Computed values

crystal	symmetry	case	functional	result
(10-10)-oriented hexagonal MoAl5 surface	P6322	film thickness 12.8 Å	r²SCAN+rVV10	computed band gap 0.00 eV
orthorhombic TiNbGe4	F222	-	DFT-PBE	volume 16.3 Å³ per atom
1T-PtSe2	-	-2% biaxial strain in the (0001) plane	PBE+D3(BJ)	density of states within about 0.4 eV of the Fermi level 0.259 states/eV per atom
KBiS2	R-3m	(11-20) surface, 4.2 Å film	DFT-PBE	ionization energy 4.55 eV
(11-20)-oriented hexagonal LaNiSnH2 surface	P63/mmc	film thickness 6.7 Å	DFT-PBE	density of states within about 0.2 eV of the Fermi level 0.614 states/eV per atom
(1 1 0)-oriented zinc-blende GaBi surface	-	film thickness 9.0 Å	DFT-PBEsol	surface energy 0.41 J/m²
(0 0 1)-oriented rock-salt YN surface	-	film thickness 12.1 Å	DFT-r2SCAN	mean distance to the nearest neighbour 2.374 Å; distance between the film's outermost nuclei 9.673 Å; shortest distance between two atoms 2.343 Å
orthorhombic ordered Sn0.75Ge0.25O2	Immm	neutral tin vacancy (V_Sn) (site 1 of 2), 24 atoms/cell	DFT-PBE	mean outward shift of the defect site's first shell of neighbours 0.108 Å; largest shift of a host atom 0.413 Å